DFT results

Crystal	Space group	Case	Functional	Result
monoclinic Cd₂BaRb₂S₄	C2/m, no. 12	-	HSE06	mean distance from the Rb site to its 14 nearest neighbours 3.864 Å
tetragonal ordered Sr₀.₅Ca₀.₅ZrO₃	P4/mmm, no. 123	-	MACE-MPA-0 (machine-learned potential)	energy of formation -3.29 eV/atom
rhombohedral ordered AlAs₀.₇₅Sb₀.₂₅	R3m, no. 160	-2% uniaxial strain along [0001]	HSEsol	calculated smallest direct gap 1.474 eV; hole mass (harmonic mean over directions) 0.272 m_e
orthorhombic TiMg₂SiN₄	Pmn2₁, no. 31	+1.5% biaxial strain in the (001) plane	LAK	calculated band gap 3.23 eV